Simulation summary

formula & system & functional & remark & reaction energy (from the separated reactants to the adsorbed products) [eV] \\
\hline
clean W(110) surface & reaction WCl5 → WCl4* + Cl* at a full inhibitor layer of bis(dimethylamino)dimethylsilane (bound by SiMe2(NMe2)2 → SiC4H12N* + C2H6N*; 1.3 per nm²), less one molecule per cell,, 1.48 nm² of surface per supercell & optB88-vdW//r2SCAN+rVV10 & not checked against measurements; other bonds change too & -6.82 \\